With r2SCAN+D3(BJ), we obtain for a neutral Zn vacancy defect (site 2 of 5) in rhombohedral Cd₂Zn₅S₆Se (R3m) (simulation box of 42 atoms) (remark: doubtful: the moment doesn't fit the electron count, so bands are partly filled on this k-mesh) a net spin moment of the cell of 1.217 μB and a largest spin moment on one atom of 0.234 μB.
With HISS, we obtain for Nb substituting for Hf (4-fold site) in HfZrS3Te (P2/m) (1 in 4) (remark: doubtful) a net spin moment of the cell of 1 μB and a largest spin moment on one atom of 0.718 μB.
Calculations on a Pb dopant on a Ga site in orthorhombic Zn₂GaNO₂ (Cmc2₁) (1 in every 6 substituted) with HLE17 (remark: doubtful) yield a net spin moment of the cell of 0.923 μB.
With mTASK, we obtain for Al substituting for Ge in Ge2SiN4 (I-42d) (25% Al) a net spin moment of the cell of 1 μB and a largest spin moment on one atom of 0.128 μB.